Calculated properties

Na3NpTi2S6 (C2/m) / DFT-r2SCAN / electronic density of states at the Fermi level N(E_F): 0.45 per eV per atom
Sr2Au2Sn (Immm) / DFT-r2SCAN / electronic density of states at the Fermi level N(E_F): 0.26 per eV per atom
SrRuIrP2 (I-4m2) / DFT-r2SCAN / electronic density of states at the Fermi level N(E_F): 0.30 per eV per atom
BaAuZn (P-6m2) / DFT-r2SCAN / electronic density of states at the Fermi level N(E_F): 0.66 per eV per atom
V5Si3B (P6_3/mcm) / DFT-r2SCAN / electronic density of states at the Fermi level N(E_F): 0.56 per eV per atom
Y4Pd3 (R-3m) / DFT-r2SCAN / electronic density of states at the Fermi level N(E_F): 0.69 per eV per atom
ZnAl7 (Fm-3m) / DFT-r2SCAN / electronic density of states at the Fermi level N(E_F): 0.28 per eV per atom
Li4AgAl (Immm) / DFT-r2SCAN / electronic density of states at the Fermi level N(E_F): 0.28 per eV per atom